Formula & Symmetry & System & Theory & Remark & Result \\
\hline
Au & Fm$\bar{3}$m, cubic & hop of a single Si impurity into an adjacent Au vacancy, hop length 2.92 Å, hop vector (0, 0.5, 0.5) in units of the lattice vectors a, b, c & RPBE + a wind-force scattering model & the same calculation in r2SCAN missed its lab check; another atom leaves its site on the way & wind effective charge–resistivity product K for current along the hop direction (negative if the atom is pushed with the electrons) -271 μΩ-cm \\
unsupported ultrathin film of alpha-phase Al$_{2}$O$_{3}$ (corundum, R$\bar{3}$c) consisting of 2 cation layers parallel to (11$\bar{2}$0) & - & clean slab, indexed to a 4.8 × 4.8 × 13.0 Å bulk cell & r²SCAN+rVV10 & not checked against measurements; it may have no barrier to the lower form; only metastable & effective CN in cation plane 1, numbered from the surface inward and averaged over both faces 4.6 \\